Simulation summary

| compound | symmetry | system | method | remark | result |
|---|---|---|---|---|---|
| CuZnAs | P63mc | - | r2SCAN meta-GGA | - | density of electronic states g(E) within roughly 0.4 eV on either side of the Fermi level 0.073 states/eV per atom |
| Sn3BiTe4 | R-3m | neutral O interstitial, 32-atom cell | HISS | - | density of electronic states g(E) within roughly 0.4 eV on either side of the Fermi level 0.306 states/eV per atom |
| Zr3AlC2 MAX phase | - | Mg-on-Zr substitution (6-fold site), 1 of 24 replaced | DFT (PBEsol) | - | density of electronic states g(E) within roughly 0.4 eV on either side of the Fermi level 0.322 states/eV per atom |
| Zr4NiGa | P4/mcc | - | DFT-LDA | - | density of electronic states g(E) within roughly 0.4 eV on either side of the Fermi level 1.270 states/eV per atom |
| YSc7 | Fm-3m | - | DFT-LDA | - | density of electronic states g(E) within roughly 0.4 eV on either side of the Fermi level 1.890 states/eV per atom |
| ordered PdSnTe2.5Se1.5 | P1 | - | r2SCAN meta-GGA | - | density of electronic states g(E) within roughly 0.4 eV on either side of the Fermi level 0.489 states/eV per atom |
| Ta5TiC5Si | Cm | - | HSE06 hybrid DFT | - | density of electronic states g(E) within roughly 0.4 eV on either side of the Fermi level 0.263 states/eV per atom |
| Ba7BiSb2O2 | I4/mmm | - | r2SCAN+D3(BJ) | - | density of electronic states g(E) within roughly 0.4 eV on either side of the Fermi level 0.479 states/eV per atom |
| Nb3W9S16Cl2Te6 | Cm | long dopant–dopant distance | optB88-vdW | - | density of electronic states g(E) within roughly 0.4 eV on either side of the Fermi level 0.236 states/eV per atom |
| HfPdTe4 | P-3m1 | Cl substituting for Te (next to 3 Pd), 1 in 16 | r2SCAN+rVV10 | - | density of electronic states g(E) within roughly 0.4 eV on either side of the Fermi level 0.354 states/eV per atom |
| V4ZnC2S | P-6m2 | - | DFT (PBEsol) | - | density of electronic states g(E) within roughly 0.4 eV on either side of the Fermi level 0.607 states/eV per atom |
| Hf3NbV8 | Cm | - | r2SCAN+rVV10+SOC | - | density of electronic states g(E) within roughly 0.4 eV on either side of the Fermi level 1.728 states/eV per atom |
| D022 NbPd3 | I4/mmm | Sr substituting for Nb, 1 in 9 | vdW-DF | - | density of electronic states g(E) within roughly 0.4 eV on either side of the Fermi level 0.508 states/eV per atom |
| La8Rh5Co | I-4 | Mn-on-Rh substitution (site 1 of 2), 1 of 10 replaced | HSE06 hybrid DFT | doubtful: the cells may be in different spin or electronic states, so their differences needn't come from the stated change | density of electronic states g(E) within roughly 0.4 eV on either side of the Fermi level 0.585 states/eV per atom |
| CrZn7Ir | Imm2 | - | r2SCAN meta-GGA | - | density of electronic states g(E) within roughly 0.4 eV on either side of the Fermi level 0.364 states/eV per atom; spin polarization near the Fermi level 3.59 %; largest local spin magnetic moment μ_spin 3.524 μ_B; enthalpy of mixing ΔH_mix from the I4/mmm end members CrIr8 and CrZn8 -67.22 meV per atom |
| LaCu3Ge2 | P63/mmc | - | HSE06 hybrid DFT | - | density of electronic states g(E) within roughly 0.4 eV on either side of the Fermi level 0.332 states/eV per atom |
| Ti2RhGa3 | P63/mmc | - | HSE06 hybrid DFT | - | density of electronic states g(E) within roughly 0.4 eV on either side of the Fermi level 0.415 states/eV per atom |
| Ta2Si | I4/mcm | Li-on-Ta substitution, 1 of 16 replaced | r2SCAN meta-GGA | - | density of electronic states g(E) within roughly 0.4 eV on either side of the Fermi level 0.511 states/eV per atom |
| Y2Co3Ge | R-3m | Sc-on-Y substitution, 1 of 8 replaced | HSEsol+SOC | - | density of electronic states g(E) within roughly 0.4 eV on either side of the Fermi level 0.469 states/eV per atom |
| ordered Hf0.5Zr0.5TiAs | I4mm | - | HSE06 hybrid DFT | - | density of electronic states g(E) within roughly 0.4 eV on either side of the Fermi level 0.412 states/eV per atom |
| Sr2Zn4AlGe3 | P-4m2 | neutral interstitial B, 30-atom supercell | HISS | - | density of electronic states g(E) within roughly 0.4 eV on either side of the Fermi level 0.176 states/eV per atom |
| IrBi3O7 | Cmcm | S substituting for Bi (4-fold site), 1 in 12 | DFT (PBEsol) | doubtful: the cell's symmetry or starting geometry may have kept it from a lower structure | density of electronic states g(E) within roughly 0.4 eV on either side of the Fermi level 0.369 states/eV per atom |
| La3In3Ga | P-1 | - | HSE06 hybrid DFT | - | density of electronic states g(E) within roughly 0.4 eV on either side of the Fermi level 0.648 states/eV per atom |
| Nb5C4N | R-3m | neutral C vacancy (site 2 of 2), 40-atom cell | r2SCAN+rVV10 | - | density of electronic states g(E) within roughly 0.4 eV on either side of the Fermi level 0.372 states/eV per atom |
| Ba3Au9Sn2 | C2/m | - | DFT (PBEsol) | - | density of electronic states g(E) within roughly 0.4 eV on either side of the Fermi level 0.358 states/eV per atom |
| NbWSe3Te | P3m1 | - | DFT-LDA | - | density of electronic states g(E) within roughly 0.4 eV on either side of the Fermi level 0.514 states/eV per atom |
| Pt4Pd3Al | Fmmm | - | DFT (PBEsol) | - | density of electronic states g(E) within roughly 0.4 eV on either side of the Fermi level 0.966 states/eV per atom |
| rock salt TiC | Fm-3m | Na-on-Ti substitution, 1 of 16 replaced | HSE06 hybrid DFT | - | density of electronic states g(E) within roughly 0.4 eV on either side of the Fermi level 0.196 states/eV per atom |
| Ca2CuO3 | Immm | Bi-on-Ca substitution, 1 of 10 replaced | DFT (PBEsol) | - | density of electronic states g(E) within roughly 0.4 eV on either side of the Fermi level 0.180 states/eV per atom |
| Ti3Rh2Pt2 | C2/m | - | HSE06 hybrid DFT | - | density of electronic states g(E) within roughly 0.4 eV on either side of the Fermi level 0.484 states/eV per atom |
| Sc4Pt3Ga | R-3m | In-on-Ga substitution, 1 of 4 replaced | HSEsol | - | density of electronic states g(E) within roughly 0.4 eV on either side of the Fermi level 0.434 states/eV per atom |
| Mg2InN | R-3m | neutral Mg-on-In antisite, 28-atom supercell | SOGGA | - | density of electronic states g(E) within roughly 0.4 eV on either side of the Fermi level 0.254 states/eV per atom |